| Crystal | Space group | Case | Method | Result |
|---|---|---|---|---|
| cubic TiSc$_3$O | Pm$\bar{3}$m, cubic | at the lattice parameters of Sc$_3$SnO | DFT-PBEsol | calculated band gap 0.00 eV |
| orthorhombic Ni$_4$Zr$_3$Ge$_2$Si$_2$ | Immm, orthorhombic | - | BLYP | density of states within about 0.4 eV of the Fermi level 0.414 states/eV per atom |